Computed values

1. cubic ordered In0.75Al0.25As in P-43m, #215, rhodium substituting for aluminum, ordered alloy: DD-RSH-CAM (remark: spin-orbit coupling matters here, and is left out; less sure for a partly filled d or f shell; a charge may not be stable) (+/2+) defect level above the top of the valence band 0.12 eV, (+/2+) defect level below the bottom of the conduction band 1.03 eV, (0/+) defect level above the top of the valence band 0.39 eV, (0/+) defect level below the bottom of the conduction band 0.76 eV, (-/0) defect level above the top of the valence band 0.59 eV, (-/0) defect level below the bottom of the conduction band 0.57 eV